First-principles data

Ga15 Mo1 Si8 Te8 (C2, no. 5) | HSE06 | calculated band gap 0.15 eV
Fe5Ni3 (Cmmm) | r²SCAN | average energy of a set of vacancies 1.56 eV
BaY2PdO5 (P4/mbm) | r²SCAN | crystal density 6.68 g cm⁻³ | E_hull (compound itself excluded from the hull) -2 meV atom⁻¹ | cohesion energy 6.13 eV/atom
N2 O14 S3 (Cc, no. 9) | HSE06 | calculated band gap 4.03 eV
B2 ScCu (110) (Pm-3m, no. 221) | r²SCAN (remark: on (110), N next to Sc, H to Cu and Sc) | dissociation barrier of adsorbed NH3 (r2SCAN) 0.67 eV | r2SCAN dissociative adsorption energy of NH3 (adjacent fragments) -2.45 eV | TS energy for NH3 bond scission calculated with the r2SCAN meta-GGA -0.338 eV
NiAs-type TiSb (10-11) | PBEsol | specific surface energy 1.16 J m⁻²
scandium nickel germanide (ScNi4Ge2) (P4_2/mnm, no. 136), compare: elements | PBEsol | GGA-PBEsol atomic volume 13.02 Å3/atom | energy of formation ΔE_f (GGA-PBEsol) -0.555 eV/atom
Ge2 Hg1 O5 (P-1, no. 2) | r²SCAN | shear modulus 59 GPa | elastic modulus (E) 155 GPa
NiAs-type VP, spin-unpolarized | r2SCAN+rVV10 | shear modulus 117 GPa | elastic modulus (E) 289 GPa
MnNi4 intermetallic (Cmmm, no. 65) | r²SCAN | crystal density 8.71 g cm⁻³ | E_hull (compound itself excluded from the hull) 2 meV atom⁻¹ | cohesion energy 4.53 eV/atom | electronic density of states at the Fermi level N(E_F) 0.56 per eV per atom
In7GaSb24S48 (Cm) | HSE06+D3 | calculated band gap 1.99 eV
zinc cobalt tungsten oxide (Zn15CoW8O32) (P1, no. 1) | r2SCAN+U | crystal density 6.70 g cm⁻³ | E_hull (compound itself excluded from the hull) 152 meV atom⁻¹
silver indium gallium selenide (Ag3InGa2Se6) (I-4, no. 82), Sn_In | the study of a defect (r2SCAN+rVV10, against HSE06's band edges) | defect formation enthalpy at mid-gap E_F under the growth conditions most favourable to the defect 0.32 eV
YRh3As (I4mm) | r²SCAN | mean atomic volume 17.2 Å3/atom
Sb2 Si1 Ti5 (I4/mcm, no. 140) | PBEsol | shear modulus 75 GPa | elastic modulus (E) 189 GPa
Li6Mn15O32 (C2/m) | r2SCAN+U | crystal density 4.22 g cm⁻³ | E_hull (compound itself excluded from the hull) 26 meV atom⁻¹
Al8 Cu7 Li1 S32 Zn16 (I-42m, no. 121) | B3LYP | mean atomic volume 20.1 Å3/atom
ruthenium platinum boride (Ru15PtB24) (P3m1, no. 156) | r²SCAN | formation energy from the elements -0.32 eV/atom
Pu2Tl3 (I4/mmm) | r²SCAN | formation energy from the elements -0.21 eV/atom
ScAgGe (P63/mmc), no spin | r²SCAN | crystal density 6.77 g cm⁻³ | cohesion energy 4.05 eV/atom | electronic density of states at the Fermi level N(E_F) 0.128 per eV per atom
zirconium iridium silicide (ZrIrSi) (Pnma, no. 62), (112)-oriented surface | r²SCAN | specific surface energy 2.15 J m⁻²
Sc2Fe3Al intermetallic (P6_3/mmc, no. 194), (10-12)-oriented surface | r²SCAN | WF 3.37 eV
barium vanadium nitride (Ba4VN4) (P-1, no. 2), (011)-oriented surface | r²SCAN | WF 2.26 eV
rosiaite-type PbSb2O6 | r2SCAN for the defects, against the other code's G0W0 band edges | p-type Fermi-level pinning energy relative to the G₀W₀ valence band maximum 0.72 eV | n-type Fermi-level limit below the G₀W₀ conduction band edge -0.25 eV
Ge3 Pb1 Se4 (Pm, no. 6) | r²SCAN | incompressibility 24 GPa
D019 Ti3Al, spin-unpolarized | r²SCAN | crystal density 4.28 g cm⁻³ | cohesion energy 4.71 eV/atom | electronic density of states at the Fermi level N(E_F) 0.527 per eV per atom [measured: Ti3Al (P63/mmc): density 4.2 g/cm³]
zirconium copper phosphide (ZrCuP2) (P4/nmm, no. 129) | r²SCAN | formation energy from the elements -0.85 eV/atom
calcium thorium nitride (CaThN2) (R-3m, no. 166) | derived from a search for surface states (r2SCAN) | fraction of the bulk semilocal band gap retained at the surface 92 %
strontium silver silicide (SrAg6Si2) (P4/mmm, no. 123) | r²SCAN | minimum swap energy ΔE_swap over pairs of unlike atoms 0.81 eV
scandium titanium oxide (ScTiO) (P4/nmm, no. 129) | r2SCAN+rVV10 | crystal density 4.55 g cm⁻³ | E_hull (compound itself excluded from the hull) 17 meV atom⁻¹ | cohesion energy 6.15 eV/atom | electronic density of states at the Fermi level N(E_F) 0.61 per eV per atom
anti-ThCr2Si2-type Gd2BiO2, species: O2 | r²SCAN | O2 removal energy averaged over the entire O2 content 11.90 eV per molecule | relative mass loss Δm/m_0 on full O2 removal 5.8 %
sodium vanadium oxide (Na2VO3) (Pnma, no. 62) | r2SCAN+rVV10 | incompressibility 75 GPa